At the rev-vdW-DF2 level, substitutional Pd at the Ni site 0.1 Å below the Ni/Si-terminated NiSi(010) surface (c > a > b cell setting) shows a z(Pd) − z(top atoms of clean surface) of 0.14 Å, a Pd displacement from the ideal lattice site of 0.23 Å, a Pd–Si nearest-neighbour distance of 2.38 Å, a Pd–Ni nearest-neighbour distance of 2.72 Å, a partial charge on Pd from Bader analysis of -0.60 e and a maximum host-atom displacement of 0.22 Å.
According to DFT (r2SCAN), an O atom (bonded to 1 Ga and 2 Zn at 1.82 to 1.99 Å) (the higher in coupling of 2 such) in amorphous In-Ga-Zn oxide (In:Ga:Zn = 1:3:2) (defect-free, quenched sample 6) (remark: such values missed their lab check; a learned potential made the glass) has a ¹⁷O QCC (C_Q) of 4.37 MHz and a quadrupolar asymmetry parameter η_Q of 0.81.
At the PBEsol on HSE06 geometries level, P on Ga's site in zinc-blende GaP (F-43m) (charge -1, spin 1/2, about C3v symmetry, nucleus: P with 1 P at 2.29 Å and 3 Ga at 2.35 to 2.36 Å, 2.29 Å from the atom with the most spin, mean of 3 alike) (remark: the isotropic part lacks core polarization; in a test radical the isotropic part was over 25% off the all-electron value) shows an isotropic hfcc a(³¹P) of 140 MHz and a ³¹P anisotropic hyperfine coupling constant b (A∥ = a + 2b) of 30.9 MHz.
At the ωB97X-D3(BJ) level, TS(Ta(CH3O)5 + O → Ta(CH3O)4(HCHO) + OH, gas-phase abstraction) (triplet pathway) shows a total spin population on the atoms of the first reactant of 0.94.
According to r2SCAN-D4/SMD//B3LYP-D4 with no outer waters, the aqueous conversion of [TaO(C2H3O2)2(OH)2(H2O)]⁻ (distorted octahedral, singlet, ligand bound by 2 carboxyl O) to [TaO(C2H3O2)2(OH)2]⁻ (pentagonal bipyramidal, singlet, ligand bound by 4 carboxyl O) (balanced by liquid water; ligand, in any protonation state: acetate) (remark: not checked against measurements) has a standard ΔG at 25 °C of 4.8 kJ/mol.
According to DFT (r2SCAN), C interstitial near the nitrided SiO2/4H-SiC interface on the polar (0001) and (000-1) faces (2.2 Å into the amorphous SiO2 from interface 2, the C face, (000-1), of 4H-SiC against nitrided SiO2, bonded to 1 O + 1 Si at charge +2, bonded to 1 O + 2 Si at charge -2) (remark: one site in one model; includes a wider rearrangement of the stack; not converged with the cell's size; the same calculation in HSE06 missed its lab check) has an effective Hubbard correlation energy U of the defect at charge +1 of -0.85 eV.
At the r2SCAN+rVV10//rev-vdW-DF2 level, the reaction HCOOH* → HCOO* + H* on Ru(10-15) precovered with 1.2 DMBD per nm² (1.69 nm² cell, dmbd: 2,3-dimethylbutadiene) (remark: the same calculation in rev-vdW-DF2 missed its lab check on clean surfaces' barriers; an adsorbed state may be short-lived) shows a barrier height from the adsorbed reactant to the transition state of 0.54 eV.
According to DD-RSH-CAM, an Au_Al center in ordered Ga0.875Al0.125As (No. 216) (alloy with ordered site occupancies) (remark: this charge state isn't settled) has a nearest-neighbour Au–As distance, charge state -2 of 2.47 Å and an off-center displacement of Au (charge state -2) of 0.04 Å.